Relaxed structures from a DFT study of Se on As's site at the As core of the 90° Shockley partial in GaAs (F-43m)

They can include metastable forms and reference structures, such as a clean host or a free molecule. Learned potentials proposed many of the starting structures, and made any amorphous part.

The defect in the dipole's cell (As287Ga288Se, charge -3), relaxed in r2SCAN:
576
Lattice="19.6274 -19.6999 0.0151 21.968 19.6999 -0.0305 0 0 16.0337" pbc="T T T"
As 20.429 -16.831 0.022
Ga 22.715 -15.997 0.02
As 15.654 -13.57 0.017
As 22.62 -13.538 0.014
Ga 17.973 -12.734 0.017
Ga 24.9 -12.672 0.005
As 10.976 -10.287 0.02
As 17.958 -10.268 0.014
As 24.877 -10.23 0.003
Ga 20.278 -9.443 0.01
As 20.319 -6.984 0.011
As 27.2 -6.982 -0.003
Ga 15.699 -6.151 0.005
Ga 22.636 -6.153 0.006
Ga 29.503 -6.184 0.006
Ga 8.603 -6.121 0.02
As 29.57 -3.751 0.009
As 36.241 -3.782 0.034
As 8.513 -3.662 0.023
As 15.829 -3.692 0.001
As 22.753 -3.697 0.008
Ga 3.824 -2.866 0.02
Ga 18.189 -2.875 0.006
Ga 25.072 -2.86 0.003
As 18.524 -0.429 0.006
As 25.347 -0.41 0.002
As 38.211 -0.449 0.009
Ga 35.842 0.262 0.046
Ga 1.133 0.411 0.032
Ga 20.846 0.416 -0.005
As 35.395 2.741 0.006
As 21.132 2.866 0.002
As 28.103 2.851 0.006
As 14.356 3.006 -0.006
Ga 30.523 3.596 0.039
Ga 23.465 3.7 0.006
Ga 37.69 3.659 -0.008
Ga 16.639 3.754 0.002
As 30.575 6.09 0.014
As 16.711 6.188 0.002
As 23.581 6.159 0.001
Ga 32.925 6.906 -0.001
Ga 19.006 6.994 -0.003
Ga 25.912 6.976 0.007
As 19.028 9.438 -0.003
As 25.949 9.438 0
Ga 14.434 10.231 0.008
Ga 21.326 10.265 -0.006
Ga 28.277 10.257 0.007
As 14.41 12.661 0.029
As 21.291 12.716 -0.009
As 28.254 12.723 -0.005
Ga 16.692 13.493 0.005
Ga 23.591 13.543 -0.01
As 23.492 15.996 -0.015
Ga 18.857 16.801 -0.002
Ga 31.851 -2.909 0.06
As 32.325 -0.542 0.118
As 3.475 -0.414 0.087
Ga 7.92 0.403 0.063
Ga 13.884 0.624 0.277
Ga 11.643 0.617 1.311
Ga 12.181 -6.06 1.947
As 12.244 -3.574 1.857
As 10.966 2.94 1.9
Ga 8.705 7.032 1.947
As 16.965 -16.837 2.017
Ga 19.263 -15.999 2.023
As 19.162 -13.542 2.018
As 26.048 -13.495 1.992
Ga 14.455 -12.77 2.023
Ga 21.465 -12.718 2.015
As 14.462 -10.279 2.014
As 21.437 -10.262 2.012
As 28.313 -10.237 1.987
Ga 30.624 -9.469 1.995
Ga 9.82 -9.408 2.027
Ga 16.793 -9.445 2.02
Ga 23.738 -9.426 2.01
As 16.838 -6.974 2.025
As 23.771 -6.976 2.009
As 30.623 -7.046 1.995
As 9.833 -6.909 2.018
Ga 19.174 -6.158 2.018
Ga 26.078 -6.157 2
As 5.04 -3.668 2.032
As 19.3 -3.698 2.026
As 26.174 -3.708 2
Ga 21.638 -2.862 2.015
Ga 28.48 -2.889 1.997
Ga 35.146 -2.86 2.036
Ga 14.684 -2.813 1.985
As 34.689 -0.485 2.047
As 21.916 -0.411 2.025
As 28.759 -0.446 1.966
Ga 17.493 0.407 2.037
Ga 24.253 0.43 2.008
Ga 39.322 0.409 1.99
As 31.705 2.72 2.043
As 4.24 2.876 2.008
As 17.71 2.865 2.006
As 24.607 2.876 2.013
Ga 34.145 3.509 2.007
Ga 20.014 3.695 2.01
Ga 26.984 3.68 2.025
Ga 6.491 3.763 1.967
Ga 13.208 3.831 1.971
As 34.097 6.035 1.999
As 27.075 6.149 2.013
As 13.268 6.25 1.998
As 20.127 6.151 2.002
Ga 29.434 6.932 2.031
Ga 15.574 6.996 2.003
Ga 22.437 6.985 2.005
As 15.585 9.428 2.007
As 22.477 9.443 2
As 29.462 9.425 2.01
Ga 17.878 10.244 2.004
Ga 24.791 10.273 2.002
As 17.847 12.681 2.003
As 24.77 12.734 1.998
Ga 20.128 13.525 1.997
Ga 27.088 13.57 2.002
As 20.034 15.971 1.992
Ga 22.305 16.814 1.99
As 22.01 19.27 1.998
Ga 32.902 -6.208 2.051
As 32.893 -3.786 2.092
Ga 7.357 -2.79 2.07
As 15.204 -0.401 2.065
Ga 31.168 0.253 2.125
Ga 4.667 0.427 2.075
As 7.051 -0.334 2.21
As 11.753 -0.36 3.637
Ga 11.195 -2.752 3.918
Ga 35.953 0.366 3.884
Ga 9.855 3.816 3.93
As 9.847 6.248 3.943
As 20.435 -16.825 4.029
Ga 22.724 -15.994 4.03
As 15.683 -13.547 4.022
As 22.618 -13.541 4.02
Ga 17.996 -12.721 4.022
Ga 24.907 -12.712 4.012
As 10.982 -10.278 4.027
As 17.973 -10.261 4.02
As 24.87 -10.265 4.011
Ga 27.166 -9.456 3.997
Ga 13.303 -9.402 4.008
Ga 20.29 -9.439 4.017
As 20.331 -6.982 4.016
As 27.17 -7.025 4.003
As 13.324 -6.908 3.988
Ga 29.478 -6.286 3.995
Ga 15.679 -6.116 4.027
Ga 22.645 -6.148 4.012
Ga 8.681 -6.008 4.029
As 29.487 -3.878 3.984
As 36.271 -3.765 4.011
As 22.767 -3.695 4.012
As 15.775 -3.648 4.038
As 8.709 -3.497 4.037
Ga 3.802 -2.874 4.026
Ga 18.156 -2.854 4.028
Ga 25.087 -2.866 4.005
As 3.473 -0.418 4.03
As 25.356 -0.417 4.007
As 38.282 -0.432 4.012
Ga 1.154 0.42 4.015
Ga 27.688 0.373 3.965
As 28.149 2.818 4.024
As 35.447 2.816 4.006
As 14.277 2.875 3.96
As 21.138 2.87 4.016
As 7.573 3.006 3.998
Ga 16.574 3.684 4.002
Ga 23.471 3.707 4.013
Ga 37.746 3.689 3.992
As 16.68 6.137 4.003
As 30.6 6.062 4.044
As 23.59 6.169 4.008
Ga 32.941 6.92 4
Ga 12.138 7.038 4.001
Ga 18.981 6.96 4.005
Ga 25.923 6.996 4.008
As 19.018 9.409 4.002
As 12.134 9.463 4.001
As 25.971 9.465 4.004
Ga 14.443 10.23 4.01
Ga 21.314 10.251 4.004
Ga 28.306 10.299 4.005
As 14.428 12.657 4.017
As 21.286 12.703 4
As 28.314 12.785 4
Ga 16.706 13.501 4.007
Ga 23.583 13.535 4
As 23.479 15.987 3.997
Ga 18.891 16.811 3.999
Ga 31.728 -3.013 4.104
As 18.493 -0.409 4.093
Ga 14.049 0.398 4.052
Ga 20.833 0.42 4.053
Ga 30.595 3.551 4.057
Ga 8.08 0.618 4.297
As 31.265 -0.618 4.513
Ga 10.315 0.609 5.335
As 28.958 -0.573 5.818
As 34.934 -0.462 5.907
As 10.939 2.935 5.911
As 16.971 -16.829 6.039
Ga 19.272 -15.998 6.039
As 19.165 -13.539 6.032
As 26.044 -13.493 6.031
Ga 14.504 -12.717 6.023
Ga 21.469 -12.719 6.029
As 21.437 -10.261 6.024
As 14.485 -10.244 6.012
As 28.314 -10.242 6.001
Ga 30.617 -9.453 6.022
Ga 9.821 -9.406 6.029
Ga 16.814 -9.43 6.022
Ga 23.738 -9.43 6.014
As 16.856 -6.968 6.017
As 23.769 -6.98 6.017
As 30.617 -7.027 6.021
As 9.832 -6.91 6.032
Ga 32.922 -6.263 6.04
Ga 19.19 -6.154 6.02
Ga 26.077 -6.174 6.01
Ga 12.177 -6.06 6.013
As 5.015 -3.696 6.022
As 19.318 -3.699 6.017
As 26.162 -3.73 6.012
As 12.23 -3.57 6.011
Ga 28.468 -2.957 5.97
Ga 21.657 -2.863 6.019
Ga 35.125 -2.925 5.992
Ga 7.319 -2.81 6.021
As 21.975 -0.416 6.031
Ga 24.3 0.432 6.018
Ga 39.364 0.422 6.006
As 4.232 2.882 6.026
As 17.683 2.863 6.015
As 24.617 2.881 6.013
Ga 13.228 3.728 5.973
Ga 20 3.687 6.012
Ga 26.986 3.692 5.995
Ga 34.256 3.661 6.016
Ga 6.494 3.765 6.027
As 20.119 6.145 6.01
As 34.155 6.134 6.009
As 13.254 6.178 5.991
As 27.076 6.159 6.009
Ga 8.709 7.02 5.966
Ga 15.556 6.968 6.004
Ga 22.43 6.979 6.007
Ga 29.43 6.954 6.017
As 15.58 9.406 6.008
As 22.472 9.436 6.007
As 29.46 9.44 6.011
Ga 17.877 10.226 6.005
Ga 24.786 10.263 6.005
As 17.856 12.666 5.998
As 24.761 12.72 6.003
Ga 20.135 13.525 6.006
Ga 27.076 13.55 5.998
As 20.047 15.975 6.002
Ga 22.32 16.823 6.008
As 22.067 19.286 6.02
As 32.899 -3.84 6.063
Ga 14.638 -2.783 6.065
As 6.766 -0.398 6.102
Ga 4.487 0.418 6.07
Ga 17.305 0.419 6.086
As 31.926 2.787 6.081
As 14.915 -0.331 6.207
Ga 32.656 0.391 6.235
As 10.207 -0.385 7.641
Ga 10.821 -2.775 7.919
Ga 27.881 0.408 7.905
Ga 35.957 0.361 7.925
Ga 9.87 3.784 7.932
Ga 22.721 -15.992 8.044
As 15.676 -13.544 8.037
As 22.624 -13.533 8.035
Ga 17.994 -12.719 8.038
Ga 24.905 -12.667 8.024
As 10.982 -10.267 8.039
As 17.97 -10.255 8.033
As 24.883 -10.224 8.021
Ga 13.313 -9.428 8.021
Ga 20.289 -9.434 8.03
Ga 27.187 -9.416 8.006
As 13.356 -6.951 7.997
As 20.33 -6.975 8.03
As 27.214 -6.971 8.015
Ga 29.523 -6.175 8.025
Ga 8.604 -6.12 8.038
Ga 15.704 -6.145 8.024
Ga 22.649 -6.146 8.024
As 36.263 -3.797 7.984
As 8.513 -3.66 8.042
As 15.832 -3.687 8.019
As 22.775 -3.688 8.026
As 29.58 -3.726 8.012
Ga 3.831 -2.865 8.045
Ga 18.192 -2.87 8.026
Ga 25.101 -2.853 8.013
As 18.526 -0.425 8.025
As 25.481 -0.412 7.971
As 38.271 -0.441 8.003
Ga 20.849 0.419 8.016
As 35.446 2.805 8.024
As 7.628 2.887 8.007
As 21.131 2.869 8.016
As 28.178 2.856 7.978
As 14.353 3.006 8.011
Ga 30.6 3.596 8.035
Ga 23.465 3.705 8.009
Ga 37.751 3.691 8.022
Ga 16.635 3.757 8.018
As 30.601 6.093 8.015
As 9.839 6.219 7.966
As 16.708 6.19 8.014
As 23.579 6.162 8.013
Ga 32.942 6.934 8.014
Ga 12.136 7.004 7.994
Ga 19.003 6.993 8.014
Ga 25.91 6.98 8.01
As 12.133 9.435 8.003
As 19.029 9.435 8.014
As 25.949 9.442 8.011
Ga 14.442 10.204 8.014
Ga 21.327 10.264 8.012
Ga 28.276 10.263 8.012
As 14.427 12.631 8.026
As 21.297 12.714 8.012
As 28.253 12.728 8.008
Ga 16.709 13.469 7.995
Ga 23.596 13.543 8.012
As 23.501 15.996 8.012
Ga 18.88 16.796 8
As 20.435 -16.825 8.051
Ga 31.906 -3.023 8.122
As 3.494 -0.412 8.123
Ga 1.161 0.419 8.084
Ga 7.919 0.403 8.083
Ga 13.88 0.624 8.295
As 32.49 -0.639 8.502
Ga 11.641 0.617 9.329
As 34.723 -0.61 9.78
As 12.244 -3.572 9.876
As 10.965 2.939 9.918
As 19.162 -13.54 10.043
As 26.047 -13.493 10.013
Ga 14.457 -12.771 10.042
Ga 21.468 -12.714 10.037
As 14.462 -10.28 10.033
As 21.442 -10.257 10.032
As 28.309 -10.237 10.008
Ga 30.614 -9.47 10.022
Ga 9.821 -9.404 10.047
Ga 16.794 -9.445 10.039
Ga 23.745 -9.42 10.03
As 16.84 -6.973 10.043
As 23.782 -6.968 10.027
As 30.609 -7.042 10.03
As 9.834 -6.906 10.037
Ga 19.178 -6.156 10.035
Ga 12.181 -6.058 9.967
Ga 26.091 -6.146 10.019
As 19.309 -3.695 10.041
As 26.195 -3.693 10.02
Ga 35.146 -3.02 9.996
Ga 21.65 -2.857 10.028
Ga 28.511 -2.894 10.022
Ga 14.684 -2.812 10.003
As 21.96 -0.409 10.02
As 28.785 -0.44 9.997
Ga 24.321 0.426 9.982
Ga 39.285 0.412 10.035
As 4.243 2.876 10.032
As 17.709 2.869 10.021
As 24.618 2.876 10.003
Ga 34.141 3.52 10.028
Ga 20.014 3.699 10.024
Ga 26.988 3.678 9.995
Ga 6.493 3.764 9.988
Ga 13.207 3.829 9.989
As 34.093 6.04 10.016
As 27.078 6.149 10.005
As 13.268 6.247 10.017
As 20.126 6.154 10.02
Ga 8.704 7.032 9.967
Ga 15.576 6.99 10.021
Ga 22.437 6.986 10.019
Ga 29.429 6.953 10.017
As 15.587 9.42 10.024
As 22.477 9.443 10.019
As 29.46 9.439 10.013
Ga 17.878 10.241 10.017
Ga 24.792 10.271 10.018
As 17.845 12.682 10.014
As 24.771 12.731 10.019
Ga 20.128 13.523 10.014
Ga 27.089 13.568 10.021
As 20.029 15.971 10.009
Ga 22.302 16.815 10.01
As 21.984 19.271 10.026
As 16.969 -16.833 10.056
Ga 19.27 -15.996 10.054
Ga 32.923 -6.332 10.069
As 32.916 -3.925 10.114
As 5.042 -3.67 10.055
Ga 7.359 -2.791 10.091
As 15.203 -0.4 10.081
Ga 4.676 0.428 10.107
Ga 17.491 0.411 10.053
As 31.676 2.771 10.097
As 7.056 -0.334 10.234
Ga 31.08 0.359 10.179
As 11.754 -0.36 11.656
Ga 11.195 -2.752 11.936
Ga 9.856 3.814 11.948
As 15.65 -13.583 12.045
As 22.621 -13.536 12.04
Ga 17.972 -12.742 12.045
Ga 24.912 -12.7 12.031
As 10.979 -10.286 12.046
As 17.961 -10.277 12.038
As 24.881 -10.249 12.03
Ga 13.298 -9.409 12.03
Ga 20.282 -9.447 12.036
Ga 27.178 -9.428 12.019
As 20.33 -6.987 12.033
As 27.194 -6.986 12.026
As 13.323 -6.914 12.006
Ga 29.499 -6.208 12.035
Ga 15.677 -6.12 12.044
Ga 22.646 -6.147 12.03
Ga 8.681 -6.009 12.049
As 29.531 -3.768 12.042
As 36.251 -3.777 12.038
As 22.775 -3.692 12.027
Ga 3.796 -2.876 12.046
Ga 18.157 -2.855 12.04
Ga 25.098 -2.856 12.026
As 38.094 -0.453 11.97
As 3.458 -0.42 12.05
As 25.376 -0.406 12.01
Ga 1.132 0.415 12.041
Ga 20.848 0.417 12.047
Ga 27.702 0.434 12.009
As 35.373 2.76 12.027
As 14.28 2.874 11.976
As 21.143 2.869 12.023
As 28.103 2.87 12.026
As 7.575 3.005 12.016
Ga 37.7 3.647 12.022
Ga 16.577 3.686 12.02
Ga 23.478 3.702 12.016
As 16.681 6.14 12.025
As 30.57 6.123 12.04
As 9.846 6.245 11.961
As 23.593 6.164 12.018
Ga 32.93 6.908 12.029
Ga 12.137 7.033 12.018
Ga 18.981 6.965 12.024
Ga 25.926 6.987 12.015
As 19.013 9.417 12.023
As 12.132 9.457 12.02
As 25.972 9.457 12.017
Ga 14.448 10.201 12.037
Ga 21.313 10.251 12.022
Ga 28.305 10.297 12.019
As 21.28 12.704 12.021
As 28.314 12.782 12.017
Ga 16.698 13.489 12.021
Ga 23.579 13.532 12.018
As 23.472 15.985 12.017
Ga 18.864 16.806 12.006
As 20.439 -16.827 12.054
Ga 22.728 -15.99 12.051
As 15.775 -3.65 12.053
As 8.71 -3.499 12.056
Ga 31.827 -3.046 12.108
Se 32.111 -0.603 12.14
As 18.503 -0.409 12.098
Ga 35.662 0.289 12.078
Ga 14.051 0.398 12.068
Ga 30.504 3.648 12.083
As 14.434 12.618 12.058
Ga 8.086 0.618 12.317
Ga 10.319 0.61 13.354
As 10.943 2.935 13.929
As 19.152 -13.552 14.049
As 26.045 -13.493 14.047
Ga 14.442 -12.784 14.046
Ga 21.459 -12.723 14.045
As 14.457 -10.291 14.028
As 21.434 -10.264 14.041
As 28.312 -10.242 14.018
Ga 16.79 -9.458 14.039
Ga 30.612 -9.452 14.035
Ga 9.82 -9.411 14.049
Ga 23.737 -9.424 14.031
As 16.843 -6.989 14.032
As 23.772 -6.972 14.034
As 30.611 -7.028 14.041
As 9.832 -6.914 14.049
Ga 19.178 -6.166 14.035
Ga 12.177 -6.062 14.029
Ga 26.08 -6.148 14.032
As 5.014 -3.701 14.038
As 19.31 -3.708 14.03
As 26.178 -3.698 14.036
As 12.231 -3.572 14.027
Ga 21.649 -2.87 14.03
Ga 7.317 -2.812 14.037
As 21.962 -0.421 14.035
As 28.752 -0.439 14.014
Ga 24.281 0.433 14.021
Ga 39.231 0.385 14.002
As 4.236 2.88 14.041
As 17.689 2.863 14.031
As 24.6 2.88 14.03
Ga 13.232 3.727 13.99
Ga 20.008 3.685 14.025
Ga 26.958 3.7 14.038
Ga 6.497 3.765 14.043
As 34.085 6.017 14.029
As 20.122 6.144 14.026
As 13.257 6.175 14.007
As 27.068 6.163 14.03
Ga 8.708 7.02 13.981
Ga 15.558 6.969 14.03
Ga 22.436 6.973 14.024
Ga 29.418 6.965 14.047
As 15.579 9.406 14.043
As 22.473 9.431 14.023
As 29.455 9.446 14.032
Ga 17.871 10.239 14.027
Ga 24.789 10.256 14.022
As 17.838 12.681 14.03
As 24.76 12.714 14.019
Ga 20.119 13.531 14.023
Ga 27.075 13.544 14.016
As 20.019 15.981 14.02
Ga 22.294 16.824 14.019
As 21.982 19.281 14.01
As 16.942 -16.851 14.053
Ga 19.249 -16.013 14.052
Ga 32.911 -6.258 14.061
As 32.925 -3.85 14.105
Ga 28.487 -2.882 14.054
Ga 35.162 -2.906 14.057
Ga 14.639 -2.784 14.08
As 34.677 -0.546 14.116
As 6.766 -0.4 14.117
Ga 4.487 0.416 14.082
Ga 17.313 0.418 14.096
As 31.655 2.722 14.056
Ga 34.104 3.484 14.052
As 14.921 -0.332 14.221
Ga 31.11 0.259 14.221
As 10.209 -0.386 15.658
Ga 10.821 -2.776 15.934
Ga 9.871 3.785 15.948
Ga 13.304 -9.441 16.034
Ga 27.179 -9.422 16.021
As 13.353 -6.961 16.011
Ga 27.679 0.411 16.015
As 7.631 2.886 16.022
As 9.841 6.22 15.98
Ga 12.138 7.004 16.007
As 12.135 9.433 16.012
